Computed values

When In4SbBi3 (#51) ([100], [001] shear strain component = +4.5%) is calculated with WC, the tangential stress is 0.623 GPa.
We ran DFT (PBEsol) on La2Mn2I (P-6m2) (+4.5% shear strain between [1-100] and [0001]) and found that its tangential stress is 1.411 GPa.
When Mn2CuAl (Pmmm) (+1.5% shear strain between [010] and [100]) is calculated with DFT (PBEsol) (remark: doubtful), the tangential stress is 1.913 GPa.
When cesium indium bismuth chloride (Cs2InBiCl6) (#123) ([110], [001] shear strain component = +1.5%) is calculated with DFT (LDA), the tangential stress is 0.028 GPa.
We ran DFT (LDA) on ordered GeS0.5Se0.5 (#31) ([100], [001] shear strain component = +3.6%) and found that its tangential stress is 1.895 GPa.
We ran DFT (LDA) on sodium silver copper fluoride (NaAgCuF4) (#7) ([010], [001] shear strain component = +4.5%) and found that its tangential stress is 0.868 GPa.
We ran DFT (PBE) on cubic BaTiO3 (#221) ([110], [001] shear strain component = +1.5%) and found that its tangential stress is 1.787 GPa.
When CuGaAsBr (#24) ([100], [010] shear strain component = +2.25%) is calculated with DFT (PBE) (remark: doubtful), the tangential stress is 0.739 GPa.
We ran DFT (PBE) on tungsten titanium vanadium oxide (W2TiVO8) (#47) ([010], [001] shear strain component = +5.4%) (remark: doubtful) and found that its tangential stress is 2.863 GPa.
When Ga2NAs (P3m1) (+4.5% shear strain between [11-20] and [1-100]) is calculated with DFT (PBE), the tangential stress is 1.671 GPa.
We ran r²SCAN+D3(BJ) on Te (#221) ([110], [001] shear strain component = +4.5%) and found that its tangential stress is 0.191 GPa.